{"formula": "SiO2 on Si0.75Ge0.25(001) strained to Si", "case": "Si dangling bond (backed by two Si and one Ge, a centre of the Pb family) with added CH3 near the interface, 0.9 Å into the Si0.75Ge0.25 from interface 1", "xc": "HSE06", "remark": "one site in one model; the site was built around H, so may be tight; a lower structure may be missing; its depth differs with its charge; not checked against measurements", "passivation reaction energy (negative if exothermic) exchanging atoms with graphite and H2 molecules (Fermi level at mid-gap of Si0.75Ge0.25) [eV]": -1.82, "reaction energy for defect + CH4 → passivated defect + 1/2 H2 (negative if exothermic), Fermi level at midgap of Si0.75Ge0.25 [eV]": -0.45}